First-principles data

1. gaseous NbCl4(OtBu), name: (tert-butoxo)tetrachloroniobium: G0W0@ωB97X-D3(BJ)//ωB97X-D3(BJ) (remark: not checked against measurements) binding energy of occupied level 7 counted down from the HOMO, degenerate levels counted once 12.4 eV, binding energy of occupied level 8 counted down from the HOMO, degenerate levels counted once 13.0 eV, binding energy of occupied level 9 counted down from the HOMO, degenerate levels counted once 13.2 eV, binding energy of occupied level 10 counted down from the HOMO, degenerate levels counted once 13.7 eV, binding energy of occupied level 11 counted down from the HOMO, degenerate levels counted once 13.7 eV, binding energy of occupied level 12 counted down from the HOMO, degenerate levels counted once 13.8 eV
2. α-cristobalite SiO2(101) with 4.9 single silanols per nm², Te atom (in C5H14OSbSiTe; bonded to Si and Sb) of the adsorbed product of the step O-Sb(OEt)2* + Te(SiMe3)2 → O-Sb(OEt)(Te(SiMe3))* + SiMe3(OEt) (earlier: Sb(OEt)3 binds at O-H and loses OEt as EtOH), coverage 0.61 per nm²: HSE06 ΔSCF on r2SCAN+rVV10 geometries (remark: not checked against measurements; the product may have lower forms; less sure, as electrons probably drifted into a level that the hole pulls down) core-level Te 3d5/2 binding-energy shift (relative to Te bonded to 2 Si in gaseous Te(SiMe3)2) 0.13 eV